DFT results

orthorhombic Au$_{2}$Ag (100) surface (Pnma), film thickness 5.8 Å by EAM (force field) -> surface energy per unit area 1.16 J/m^2